DFT results

interstitial H near the a-Al2O3/a-InGaZn4O7 interface, d = 1.7 Å from interface 2 into a-InGaZn4O7, bonding: 1 O (q = +1), 2 Zn (q = -1)
functional: DFT-r2SCAN
remark: one site in one model; shallow levels aren't counted; its depth differs with its charge
stable charge across the gap of amorphous InGaZn4O7: 1 e